Formula; Method; Remark; Migration barrier of the pair of substitutional Cu and a vacancy on Ru sites (along [1-210]) [eV]; Migration barrier of the pair of substitutional Cu and a vacancy on Ru sites (along [10-1-1]) [eV]; Migration barrier of the Cu interstitial or interstitialcy (along [1-210]) [eV]
grain-boundary diffusion of Cu along the (101̄2)[12̄10] symmetric tilt boundary of hcp Ru; DFT (PBEsol); the same calculation in r2SCAN missed its lab check; 2.47; 2.69; 0.73